Calculated properties

r²SCAN gives the Y(Hf) defect in c-Hf₃N₄ (1 out of 12) a lattice constant a of 6.742 Å, a mean distance from the doped site to its 8 nearest neighbours of 2.411 Å and a change in volume per atom of 1.593 %.

r²SCAN predicts that CrWCN (P3m1) has a lattice constant a of 2.816 Å and a lattice constant c of 5.404 Å.